Calculated properties

[harmonic transition-state theory on r2SCAN+rVV10//rev-vdW-DF2] dissociation of adsorbed TaF into adsorbed Ta and F on the Si-terminated TaSi2(10-12) surface precovered with 3.9 Cl per nm², in-plane cell area 1.53 nm² (remark: the same calculation in rev-vdW-DF2 missed its lab check on clean surfaces' barriers; an adsorbed state may be short-lived): log10 of the backward rate constant in s⁻¹ (300 °C, per site at unit coverages) = 12.0
[harmonic transition-state theory on rev-vdW-DF2] dissociation of adsorbed SiH2Cl2 into adsorbed SiH2Cl and Cl on W-covered, Si-terminated tetragonal WSi2(112) (18.5 W nm⁻²), in-plane cell area 1.24 nm² (remark: this method missed its lab check on clean surfaces' barriers; an adsorbed state may be short-lived; the layer is metastable; only an estimate, as no saddle converged; further bonds break past the saddle): log10 of the backward rate constant in s⁻¹ (300 °C, per site at unit coverages) = 1.9